Computed values

r²SCAN run on InPd2Pr in Fm-3m, No. 225 finished: calculated energy band gap = 0.00 eV
rVV10 run on C10H8N2 in P21/c finished: calculated energy band gap = 3.03 eV
GGA-PBEsol run on BiVO3 in R3c, on the lattice of BiNiO3 finished: calculated energy band gap = 0.00 eV
SCAN run on Ag2ZnSnS4 in I-42m finished: calculated energy band gap = 0.58 eV
rVV10 run on nevskite (BiSe) in P-3m1, No. 164, -1.5% uniaxial deformation along [1-100] finished: calculated energy band gap = 0.00 eV
evGW0@r2SCAN run on Sr3Y2MoO9 in P-3m1 finished: calculated energy band gap = 3.82 eV
r²SCAN run on CNVZr in R3m, No. 160, +1% uniaxial deformation along [0001], cell otherwise fixed finished: calculated energy band gap = 0.00 eV
PBEsol+DMFT run on CrRh2Te4 in C2/m, No. 12, -2% equibiaxial strain in (100) finished: calculated energy band gap = 0.00 eV
LDA run on FeRh4 in R-3m, No. 166, under an applied pressure of 12 GPa finished: calculated energy band gap = 0.00 eV
r²SCAN run on MgNTa3 in Cmcm, No. 63 finished: calculated energy band gap = 0.00 eV
r²SCAN run on Ba3FeO9Sn2 in P-3m1, No. 164, -1.6% uniaxial deformation along [11-20] finished: calculated energy band gap = 0.00 eV
LDA run on Se4Sn2Te2W in P3m1, No. 156 finished: calculated energy band gap = 0.00 eV
HSE run on Cu3PTe2S2 in Pc finished: calculated energy band gap = 0.87 eV
HSE run on HfPtSe2Te2 in C2/m, No. 12 finished: calculated energy band gap = 0.00 eV
DSH run on OSn in Pca21, No. 29, +3% uniaxial deformation along [100], cell otherwise fixed finished: calculated energy band gap = 2.51 eV; vs experiment: unstrained OSn (P4/nmm): band gap 0.7 eV
GGA-PBEsol run on InLu2Pt2 in P4/mbm, No. 127, in the Y2Pt2In lattice finished: calculated energy band gap = 0.00 eV
PBEsol0 run on AuGeInS2Se2 in C2, No. 5, +0.8% uniaxial deformation along [100] finished: calculated energy band gap = 2.31 eV
HISS run on CFeGaLa2 in P4/mmm, No. 123, in the Sc2FeGaC lattice finished: calculated energy band gap = 0.00 eV
HSE06+D3(BJ) run on Zr4SeS5Te2 in P1 finished: calculated energy band gap = 0.42 eV
LDA (VWN) run on AsSbSc2 in R-3m, No. 166 finished: calculated energy band gap = 0.00 eV
HSE06+D3 run on C5H5Cl3Zr in P21/m, No. 11, under an applied pressure of 1.5 GPa finished: calculated energy band gap = 4.49 eV
LDA run on Mo2Al3 in I4/mmm, at 6 GPa finished: calculated energy band gap = 0.00 eV
GW (G0W0 from r2SCAN) run on Cl2NbSe2, freestanding sheet, in-plane uniaxial ε = -2%, ⊥ shortest lattice translation finished: calculated energy band gap = 3.12 eV
GGA-PBEsol run on Au4Hf in I4/m, No. 87 finished: calculated energy band gap = 0.00 eV
HSE03 run on AgCuAlInSe4 in I-4 finished: calculated energy band gap = 0.92 eV
RS-DDH run on C11H8BrN3O in P-1, No. 2, under an applied pressure of 1 GPa finished: calculated energy band gap = 4.23 eV
HSE run on CaN3Os in Cmcm, No. 63 finished: calculated energy band gap = 0.00 eV
N12 run on Sr3CoN3 in Cmcm (remark: doubtful: the gap is so narrow that the bands may be crossed or inverted) finished: calculated energy band gap = 0.09 eV
LDA run on NiV in P4/mmm, No. 123 finished: calculated energy band gap = 0.00 eV
LDA+U run on Li3WO3H3 in R3 finished: calculated energy band gap = 3.35 eV
HSE run on Y2P in P4/nmm finished: calculated energy band gap = 0.00 eV
GGA-PBEsol run on HgSe7Zn6 in R3m, No. 160 finished: calculated energy band gap = 0.29 eV